Computed values

We ran r²SCAN ΔSCF on r²SCAN+rVV10 geometries on a surface Ni atom (bonded to 6 Al and 4 Ni, and to Cl of the adsorbate; 0.1 Å below the adsorbate-free surface's top heavy atom; one of 4 alike) beside reacted PCl3 (split into P (on Al and Ni) and 3 × Cl (on Al and Ni)) on bare (110) face of NiAl (areal coverage of 1.08 per square nanometer) (remark: its lab check passed, but had no case like this; other products may be lower) and found that its Ni 2p3/2 core-level binding energy relative to EF (calibrated against one experimental peak) is 852.50 eV, its Ni 2p3/2 relative binding energy (substrate line set to zero) is -0.37 eV, its initial-state contribution to the Ni 2p3/2 core-level shift relative to the substrate peak is -0.30 eV and its final-state component of the Ni 2p3/2 CLS (referenced to the substrate line) is -0.07 eV.